When hcp Pt in P63/mmc is calculated with WC (remark: doubtful: it includes the strain energy of another functional's geometry), the energy relative to the fcc structure is 64.00 meV/atom.
When hcp Ir is calculated with GFN1-xTB (tight binding), the energy relative to the fcc structure is 65.96 meV/atom.
We ran DFT (r2SCAN) on body-centered cubic Ag (remark: doubtful: it includes the strain energy of another functional's geometry) and found that its energy relative to the fcc structure is 25.71 meV/atom.
We ran MEAM (force field) on dhcp Pd in #194 and found that its energy relative to the fcc structure is 10.16 meV/atom.
We ran TPSS on hexagonal close-packed Al (remark: doubtful: it includes the strain energy of another functional's geometry) and found that its energy relative to the fcc structure is 35.43 meV/atom.
We ran PET-MAD-S 1.6 (machine-learned potential) on hcp Li and found that its energy relative to the fcc structure is 6.71 meV/atom.
When Ca in Im-3m is calculated with DFT (PBE) (remark: doubtful: it includes the strain energy of another functional's geometry), the energy relative to the fcc structure is 15.10 meV/atom.
We ran rSCAN on hexagonal close-packed Mn (remark: doubtful: it includes the strain energy of another functional's geometry) and found that its energy relative to the fcc structure is -20.90 meV/atom.
We ran DFT (PBEsol) on hcp Ni in #194 and found that its energy relative to the fcc structure is 27.92 meV/atom, its Poisson's ratio (Hill average) is 0.329, its longitudinal speed of sound in a polycrystal is 6.047 km/s, its transverse speed of sound in a polycrystal is 3.053 km/s and its elastic Debye temperature is 466.8 K. When Ni (Fm-3m) is measured, the longitudinal speed of sound is 5630 m/s (from measured elastic properties), the transverse speed of sound is 3 km/s (isotropic) and the Debye temperature is 450 K (low-temperature value). When Ni (fcc, Fm-3m) is measured, the Poisson's ratio is 0.3.
We ran PET-MAD-S 1.6 (machine-learned potential) on body-centered cubic Au and found that its energy relative to the fcc structure is 33.26 meV/atom.
We ran rSCAN on W (remark: doubtful: it includes the strain energy of another functional's geometry) and found that its energy relative to the fcc structure is -533.3 meV/atom.